First-principles data

Crystal; Space group; Case; Theory; Remark; Result
hexagonal Ti₅Si₃; #193; vacancy-mediated In diffusion, on Ti's site, paired with a vacancy of Ti; PBEsol on r²SCAN geometries; "the same calculation in r2SCAN missed its lab check; an upper bound"; activation energy of diffusion at a fixed vacancy concentration 2.41 eV
α-cristobalite SiO₂(101) surface with 4.9 single silanol groups per nm²; -; "Sb atom (in a molecule with no bond to the surface; bonded to 3 O) of intact adsorbed Sb(OEt)3, coverage 0.61 per nm²"; r²SCAN on r²SCAN+rVV10 geometries; less sure, as electrons probably drifted into a level that the hole pulls down; "Bader atomic charge q(Sb) in the core-hole final state, hole charge counted 2.28 e; number of electrons gained by the adsorbate on core-hole formation from Bader analysis, which overestimates the charge transfer 0.11"
wurtzite AlN; #186; defect pair of a N-site vacancy and substitutional Si on the Al site, charge -3, spin 1/2, about Cs symmetry, nucleus: N with 4 Al at 1.88 to 1.93 Å, 3.8 Å from the atom with the most spin, mean of 2 alike; r²SCAN on HSE06 geometries; -; "CQ(¹⁴N) 0.07 MHz; site spin magnetisation (Voronoi-cell integration) 0.035 electrons"
baddeleyite-type HfO₂; -; defect pair of substitutional Y on the Hf site and substitutional C on the O site, charge +2, spin 1/2, on the O site with 3 Hf at a mean 2.08 Å, about C1 symmetry, nucleus: Hf with 6 O at 2.03 to 2.28 Å and 1 C at 2.52 Å, 2.52 Å from the atom with the most spin; PBEsol on HSE06 geometries; the isotropic part lacks core polarization; "isotropic hyperfine coupling constant of ¹⁷⁷Hf 62.3 MHz; ¹⁷⁷Hf dipolar HFC A_dip (A∥ = A_iso + 2A_dip) 6.57 MHz"
hydroxylated monoclinic ZrO2(-111), with 4.5 bridging OH per nm²; -; "F atom (in C5HF6O2; bonded to C; one of 6 alike) of reacted hexafluoroacetylacetone (enol) (split into C5HF6O2 (on Zr) and H (on O)), coverage 0.75 per nm²"; r²SCAN ΔSCF on r²SCAN+rVV10 geometries; "not checked against measurements; other products may be lower"; "F 1s binding energy shift with respect to F bonded to C in Hhfac vapor, average of 6 like atoms -1.20 eV; initial-state part of the F 1s shift (relative to F bonded to C in gaseous Hhfac, a mean over 6 such atoms) -0.11 eV; final-state (screening) part of the F 1s shift (relative to F bonded to C in gaseous Hhfac, a mean over 6 such atoms) -1.09 eV"
orthorhombic IrSi; #62; Br bound to the Ir vacancy, Br next to 6 Si and 1 Ir, including the vacancy's formation, Br taken from Br2 gas, removed Ir referred to the pure element; r²SCAN+rVV10 on rescaled r²SCAN geometries; not checked against measurements; "solution energy without ZPE correction 4.14 eV; dissolution energy with r2SCAN zero-point correction 4.17 eV"
MgZnO2 (Pmc21) with Hf on 6.25% of the Mg sites (1.3×10²¹ cm⁻³); -; ordered alloy, periodic array of neutral dopants, at the undoped r2SCAN lattice, no spin-orbit coupling; TASK on r²SCAN geometries; not checked against measurements; "VBM shift upon doping, with host-core alignment -0.075 eV; Bloch spectral weight of the VB edge 89 %; proportion of the VBM wavefunction residing on Hf 0.2 %; host-core-aligned shift of the conduction band minimum (CBM) with doping -0.283 eV; conduction-band-edge spectral weight after doping 99 %; fraction of the conduction band edge state on hafnium 2.3 %"
the reaction Si3H8* → SiH3SiH2SiH2* + H* on Si-terminated TaSi2(10-12) precovered with 7.9 CH3 per nm²; -; 1.53 nm² cell; optB88-vdW//rev-vdW-DF2; "not checked against measurements; the surface itself rearranges; the layer rearranges into a lower form than its reference; an adsorbed state may be short-lived; it may split as it lands; the layer rearranges into a higher form than its reference, and a lower one may exist; the layer has a lower arrangement that the search missed"; ΔrE for separately adsorbed species -0.27 eV
a Ge vacancy near the interface of GeO2 on Ge(001); -; 8.4 Å into the Ge from interface 2, at a site bonded to 4 Ge; TASK; "one site in one model; one charge is only metastable; not converged with the cell's size; the same calculation in HSE06 missed its lab check"; "ε(+1/0) − E_VBM, Ge -0.41 eV; ε(0/-1) − E_VBM, Ge -0.03 eV; ε(-3/-4) − E_VBM, Ge 0.91 eV"
cubic CdTe; #216; in uniaxial strain normal to (110), lateral lattice held; DFT (r2SCAN); -; "E_strain at tensile strain ε = 1.2% 1.0 meV per atom; E_strain at tensile strain ε = 3% 6.0 meV per atom; E_strain at tensile strain ε = 6% 23.0 meV per atom; E_strain at tensile strain ε = 9% 49.5 meV per atom; E_strain at tensile strain ε = 12% 83.5 meV per atom; E_strain at tensile strain ε = 15% 123.0 meV per atom"
4H-SiC; P63mc; P on C's site next to interstitial C, on the quasi-cubic site of C, net spin 0 μB at charge +3 and 1 μB at charge +2, in a metastable form at charge +3; DD-r²SCAN; "it has rearranged away from the named sites; the pair isn't bound at some charges; such values missed their lab check"; "vertical optical emission energy, conduction band to defect, charge +3 before capture 2.28 eV; vertical photoionization energy for hole emission from charge state +3 1.22 eV"
entrance-channel complex of the gas-phase Ru(OH)₂Cl₂ + H₂O → Ru(OH)₃Cl + HCl protolysis; -; singlet; PBE0-D3(BJ)//ωB97X-D3(BJ); not checked against measurements; ΔH_298 with respect to the isolated reactants -89.7 kJ mol⁻¹
clean Ir(111) surface; -; band of the C-H stretch of CH bonded to two C and Ru (5 modes per cell) at the reacting site after the step RuCp2 → Ru(C5H5)* + C5H5*, 1.0 nm² cell; DFT (PBEsol); "not checked against measurements; the product may have lower forms"; per-cell infrared absorption intensity for light polarized normal to the surface 1.2 km/mol
ferroelectric o-phase (Pca21) Hf₀.₅Zr₀.₅O₂ (111) layer between two grounded Ru (0001) contacts; -; 6 cation planes thick, ordered alloy, hcp Ru strained to fit the film, abrupt single-domain model, polarization counted from cubic fluorite, with Ta in place of the metal of the electrode's first plane at its top interface, at the bottom electrode; PBEsol with a finer k-mesh on r²SCAN+rVV10 geometries; "the same calculation in r2SCAN+rVV10 missed its lab check; an electrode reconstructed; includes any change in the interface's bonding"; ferroelectric modulation of the electron barrier height (polarisation away from minus towards the electrode) -0.25 eV
clean Mo(110) surface; -; "band of the rock of CH3 bonded to C (mixed with the skeletal bend at CH bonded to two C and N; the 7th highest in wavenumber of 8 such; one mode per cell) at the reacting site after the step SiH3(NiPr2) → SiH3* + NiPr2*, 1.1 nm² cell"; rev-vdW-DF2; "such values missed their lab check in r2SCAN+rVV10; the product may have lower forms"; harmonic frequency 404 1/cm
amorphous oxide with a metal composition of In:Ga:Zn = 2:1:2; -; "Zn atom (bonded to 4 O; 3.83 Å from the defect) at interstitial H (charge +1; as a hydroxyl; nearest metals Zn at 2.5 Å, Ga at 2.5 Å, Zn at 2.5 Å, In at 2.7 Å and In at 2.7 Å)"; HSE06 on r²SCAN geometries; "such values missed their lab check; a learned potential made the glass; includes a lasting rearrangement of the glass"; zinc-67 quadrupolar coupling C_Q -20.9 MHz
gaseous GeMe3(NiPr2); -; name: (diisopropylamino)trimethylgermane; binary-encounter-Bethe (BEB) theory on G0W0 levels//ωB97X-D3(BJ); not checked against measurements; "total electron impact ionisation cross-section at 50 eV 32.5 Å²; total electron impact ionisation cross-section at 70 eV 34.0 Å²; total electron impact ionisation cross-section at 100 eV 32.8 Å²; total electron impact ionisation cross-section at 200 eV 25.5 Å²; total electron impact ionisation cross-section at 500 eV 14.7 Å²; total electron impact ionisation cross-section at 1000 eV 8.87 Å²"
elementary step SiH₃CH₃* ⟶ CH₃* + SiH₃* on Mo₃Si(110) (Si termination) precovered with 3.7 PF₃/nm²; -; 1.35 nm² cell; r²SCAN+rVV10//rev-vdW-DF2; "the same calculation in rev-vdW-DF2 missed its lab check on clean surfaces' barriers; the layer rearranges into a higher form than its reference, and a lower one may exist"; "Ea from the adsorbed reactant 1.16 eV; reverse activation barrier from the separately adsorbed products 0.78 eV; saddle-point energy with respect to the gaseous reactant 0.05 eV; ΔΔE_TS (covered − clean, each vs. gas phase) 0.71 eV"
SiH₃CH₃ adsorbed on the mixed cobalt/silicon-terminated (100) face of CoSi already covered with 4.3 PF₃ species per square nanometer; -; 1.17 nm² cell; r²SCAN+rVV10//rev-vdW-DF2; "the same calculation in rev-vdW-DF2 missed its lab check on clean surfaces; the slab's lower magnetic state isn't used"; ΔE_ads (negative for stable adsorption) -1.31 eV
α-Al₂O₃; #167; substitutional Os on the Al site, charge +1, spin 1, about C1 symmetry, nucleus: O with 3 Al at 1.87 to 2.04 Å and 1 Os at 1.94 Å, 1.94 Å from the atom with the most spin; PBEsol on HSE06 geometries; "not fully relaxed; the sign means little, as η is near 1"; ¹⁷O quadrupolar coupling constant CQ -2.96 MHz
cubic MgO; #225; substitutional Re on the Mg site, charge +3, spin 1, about D4h symmetry, nucleus: O with 6 Mg at 2.04 to 2.14 Å, 4.68 Å from the atom with the most spin, mean of 8 alike; PBEsol on HSE06 geometries; -; "isotropic hyperfine parameter a for ¹⁷O -0.30 MHz; ¹⁷O anisotropic hfi parameter (A∥ − a)/2 -0.23 MHz; ¹⁷O quadrupolar coupling constant CQ -0.27 MHz; site spin magnetisation (Voronoi-cell integration) 0.002 electrons"
HfZrO₄; #7; defect pair of substitutional Ti on the Hf site and substitutional La on the Zr site, polar orthorhombic phase, Hf and Zr in alternate (001) planes, charge 0, spin 1/2, about C1 symmetry, nucleus: O with 2 Zr at 2.05 to 2.18 Å and 1 Hf at 2.11 Å, 2.62 Å from the atom with the most spin; PBEsol on HSE06 geometries; a lower, rearranged state exists; "isotropic hyperfine parameter a for ¹⁷O -4.60 MHz; ¹⁷O anisotropic hfi parameter (A∥ − a)/2 -10.7 MHz; site spin magnetisation (Voronoi-cell integration) 0.068 electrons"
hexagonal TaN; #189; vacancy-mediated Sn diffusion, on Ta's site, paired with a vacancy of Ta; PBEsol on r²SCAN geometries; "not checked against measurements; may not be converged with the cell's size"; impurity–vacancy binding energy (positive if attractive) -0.14 eV
vanadium on W's site in free-standing monolayer WSi2N4; -; -; dielectric-dependent range-separated hybrid r²SCAN; -; "thermodynamically stable charge state with the Fermi level at mid-gap -1 e; maximum stable defect charge q_max 0.00 e; lower end of the range of stable charges -1 e"